Within PBEsol ΔSCF on r2SCAN+rVV10 geometries, a C atom (bonded to 3 H and C) of gaseous iodoethane (EtI) (one molecule in free space) is found to have a C 1s core ionization energy (vacuum-level reference, calibrated using one measured peak) of 291.10 eV and a C 1s XPS peak shift in binding energy, referenced to C with 4 bonded H neighbours in CH4 vapour of 0.26 eV.